Crystal & Space group & Case & Theory & Remark & Result \\
\hline
cubic SrTiO3 (Pm-3m) with F on 2.08% of the O sites (1.0×10²¹ cm⁻³) & - & periodic array of neutral dopants, at the undoped r2SCAN lattice, no spin-orbit coupling & TASK on r²SCAN geometries & not checked against measurements; forms that distort the whole host were lower & rigid-band EF − E_CBM of the pure host at equal electron concentration 0.137 eV; rigid-band density of states at the Fermi level of the undoped host at the same electron concentration 1.5e+22 per eV per cm³ \\
monoclinic ZrO2 & P21/c & Nb on Zr's site next to Y on Zr's site, charge -1, spin 1/2, about C1 symmetry, nucleus: O with 1 Nb at 2.02 Å and 2 Zr at 2.09 to 2.14 Å, 2.02 Å from the atom with the most spin & r²SCAN on HSE06 geometries & - & CQ(¹⁷O) -1.44 MHz; N↑ − N↓ in the atom's Voronoi cell 0.029 electrons \\
amorphous In-Ga oxide (In:Ga = 3:1) & - & O atom (bonded to 3 In and 1 Ga; to 2 In and 1 Ga without the defect; 3.50 Å from the defect) at an O vacancy holding two H (charge 0; as two H on metals; the missing O was bonded to 3 In and 1 Ga; nearest metals In at 2.1 Å, Ga at 2.2 Å, In at 2.3 Å, In at 2.4 Å and In at 3.3 Å) & HSE06 on r²SCAN geometries & such values missed their lab check; a learned potential made the glass & ¹⁷O quadrupole coupling constant (C_Q) -3.77 MHz \\
amorphous oxide with a metal composition of In:Ga:Zn = 3:2:1 & - & H atom (neighbours In at 1.71 Å (which has 4 O); nearest O at 2.51 and 2.81 Å) at an O vacancy with one H 2.8 Å away (charge -1; as H on metal; the missing O was bonded to 4 In; the metals nearest to the vacant site are In at 1.7 Å, In at 2.0 Å, In at 2.2 Å, In at 2.4 Å and Ga at 3.4 Å) & HSE06 on r²SCAN geometries & such values missed their lab check, which had only other elements; a learned potential made the glass; it may ionize in a larger cell; metals trap two of the electrons, and in HSE06 such forms are almost never as stable as charge +1 & ²H QCC (C_Q) 0.063 MHz; EFG asymmetry parameter η 0.04 \\
amorphous indium zinc oxide with an atomic In:Zn ratio of 2:1 & - & In atom (bonded to 6 O; to 5 O without the defect; 2.50 Å from the defect) at interstitial H (charge -1; as a hydroxyl; nearest metals Zn at 2.3 Å, In at 2.5 Å, In at 2.7 Å, In at 2.8 Å and In at 2.9 Å) & LAK on r²SCAN geometries & such values missed their lab check, which had only other elements; a learned potential made the glass; it may ionize in a larger cell; metals trap two of the electrons, and in HSE06 such forms are almost never as stable as charge +1; the sign means little, as η is near 1 & QCC C_Q for In-115 171 MHz \\
Co(tmeda)Cl2 adsorbed on Co/Si-terminated CoSi(100) precovered with 5.1 CH3 per nm² & - & 1.56 nm² cell, tmeda: tetramethylethylenediamine & optB88-vdW//rev-vdW-DF2 & the same calculation in rev-vdW-DF2 missed its lab check on clean surfaces & adsorption energy E_ads (negative = bound) -2.17 eV; change in adsorption energy relative to the clean surface (positive = weaker binding) 1.48 eV \\
ZnS & #216 & interstitial Ag at the perfect screw dislocation, Burgers vector 1/2⟨110⟩, line along ⟨110⟩, core structure: shuffle set, in the middle of a six-membered ring, one defect per 15.2 Å of line & r²SCAN & not checked against measurements & +1/0 charge-state transition energy at the dislocation core, referenced to the bulk valence band edge 2.04 eV; 0/-1 charge-state transition energy at the dislocation core, referenced to the bulk valence band edge 2.17 eV; bulk defect level (+1/-1) above Ev 2.66 eV \\
N on O's site near the interface of SiO2 on Si3N4 & - & 5.2 Å into the amorphous SiO2 from interface 2, at a site bonded to 2 Si & HSE & one site in one model & net spin magnetic moment in charge state 0 1 μB; shortest interatomic distance from the N atom to a bonded neighbour, Si, charge state 0 1.697 Å; IAO partial charge on N (charge state 0) -0.81 e; Hirshfeld spin population of the most spin-polarized atom, N, charge state 0 0.75 μB \\
hydroxylated wurtzite ZnO(10-10), with 3.0 terminal OH, 3.0 bridging OH and 3.0 H2O per nm² & - & etch step *Zn + *OH + HF(g) + HF(g) → *Zn-F + HF(g) + H2O(g) (HF turning OH into H2O, with a second HF as the proton's relay), periodic slab with a lateral area of 1.34 nm² & r²SCAN+rVV10 & - & zero-point contribution to the pre-reaction co-adsorption energy of the two molecules 0.17 eV; ZPVE term in ΔEr (sep. reactants → sep. products) 0.01 eV \\
low-density a-InGaZnO4 model with ρ = 5.24 g·cm⁻³ & - & O atom (bonded to 2 In and 2 Zn; 3.78 Å from the defect) at an O vacancy with one H 3.7 Å away (charge -1; as H on metal; the missing O was bonded to 1 In and 2 Zn; the metals nearest to the vacant site are In at 1.7 Å, Zn at 1.8 Å, Zn at 1.9 Å, Zn at 2.5 Å and Zn at 3.2 Å) & r²SCAN & such values missed their lab check; a learned potential made the glass; metals trap two of the electrons, and in HSE06 such forms are almost never as stable as charge +1 & ¹⁷O quadrupole coupling constant (C_Q) 0.93 MHz; EFG asymmetry parameter η 0.72 \\
rutile TiO2 & - & Tc on the Ti site, charge 0, spin 3/2, about D2h symmetry, nucleus: Ti with 6 O at 1.93 to 2.00 Å, 3.57 Å from the atom with the most spin, mean of 4 alike & DD-PBE0 on HSE06 geometries & hardly checked against measurements for such a metal & A_iso(⁴⁷Ti) -0.23 MHz; ⁴⁷Ti anisotropic hyperfine coupling b (A∥ = a + 2b) -0.18 MHz \\
SiF3-H Si-H oxidation by H2O2 with HF, aqueous & - & 1 mol dm⁻³ preassociated etchant, 3 further water molecules treated explicitly, oxidation in more than one elementary step & PBE0-D3(BJ)/SMD//B3LYP-D4 & this method missed its lab check & ΔG of the reactant complex vs. separated reactants (25 °C) 28.4 kJ/mol; Gibbs energy of activation for TS1 measured from the separated reactants (Si-O formation and H transfer, 25 °C) 37.0 kJ/mol; G_rel of the intermediate (adduct, 25 °C, separated reactants as reference) 21.8 kJ/mol; Gibbs free energy of TS2 (H–O bond formation, Si–H and O–O bond cleavage) relative to the separated reactants at 25 °C 62.8 kJ/mol; free energy of the product complex with respect to the isolated reactants at 25 °C -464.1 kJ/mol \\
hydrogen interstitial (H_i) in amorphous Sn-Zn oxide with Sn:Zn = 1:1 & - & structure 5, 155 atoms per cell & HSE06 + transition-state theory with r²SCAN prefactors & a learned potential made the glass; the activation energy is too high, to judge by measurements on In-Ga-Zn oxides & activation energy of the defect's diffusivity at charge +1, 100 to 400 °C 1.18 eV; log10 of the diffusion pre-exponential factor D0 in cm²/s, charge state +1, 100 to 400 °C -1.7 \\
WS2 & #194 & 2H structure, tensile strain applied along [10-10], other strain components free to relax & rev-vdW-DF2 & - & true tensile stress at 15% strain 22.4 GPa; true tensile stress at 17.5% strain 24.3 GPa; true tensile stress at 20% strain 25.9 GPa; true tensile stress at 22.5% strain 27.0 GPa; true tensile stress at 25% strain 27.8 GPa; true tensile stress at 27.5% strain 28.0 GPa \\
surface reaction CHCHCCCHCHCC_ads → CCHCCCHCHCC_ads + H_ads on single-crystal Rh(100) & - & - & r²SCAN+rVV10//rev-vdW-DF2 & the same calculation in rev-vdW-DF2 missed its lab check & barrier height from the adsorbed reactant to the transition state 0.66 eV \\
gaseous SnMe(CF3) & - & name: methyl(trifluoromethyl)tin & binary-encounter-Bethe (BEB) theory on Hartree-Fock orbitals with an ωB97M-V threshold & this method missed its lab check & peak electron-impact total ionization cross section (TICS) 10.7 Å² \\